Calculated properties

Compound  Case  Theory  Remark  Result
argutite (germanium dioxide)  platinum interstitial defect (Pt_i), in the lowest-energy configuration along its migration path  r²SCAN  not checked against measurements  trace of the relaxation volume tensor for q = +2, E_F at the VBM 24.2 Å3; relaxation volume of the defect with charge +2, electron chemical potential at the CBM 40.7 Å3
GaN (gallium nitride)  cadmium-silicon pair (CdGa–SiGa), most stable geometry for each charge state  r²SCAN  not checked against measurements  Ω_rel at q = 0 2.9 Å3; dE_f/dε for biaxial strain in the (001) plane, tension positive, q = 0 -66 meV/%; strain derivative of the defect formation energy for uniaxial stress along [100] (tensile strain positive), charge state 0, minimum over defect orientations -37 meV/%; dE_f/dε for uniaxial stress ∥ [100] (ε > 0 in tension, q = 0, max. over orientations) -13 meV/%
4H-silicon carbide  carbon-scandium pair (CSi–ScSi), most stable geometry for each charge state  DD-r2SCAN  not checked against measurements  trace of the relaxation volume tensor for q = +1, E_F at the VBM -0.2 Å3; relaxation volume of the defect with charge +1, electron chemical potential at the CBM 0.3 Å3; linear strain dependence of the formation energy under in-plane biaxial tension on (001), defect charge +1, Fermi level pinned at the valence band edge -72 meV/%; strain sensitivity of the defect formation energy under [100] uniaxial tensile stress, signed minimum over orientations (q = +1, Fermi level at VBM) -53 meV/%; max ∂E_form/∂ε for [100] uniaxial stress, tension positive, maximum taken over orientations, charge state q = +1, ε_F = VBM 12 meV/%
m-hafnium oxide  lanthanum-tin pair (LaHf–SnHf), most stable geometry for each charge state  HSE06  the pair may not be bound; not checked against measurements  trace of the relaxation volume tensor for q = -3, E_F at the VBM 32.7 Å3; relaxation volume of the defect with charge -3, electron chemical potential at the CBM 32.5 Å3; linear strain dependence of the formation energy under in-plane biaxial tension on (001), defect charge -3, Fermi level pinned at the valence band edge -467 meV/%; strain sensitivity of the charged-state formation energy at the VBM, q = -3, uniaxial tensile stress along [100], signed per unit tensile strain -286 meV/%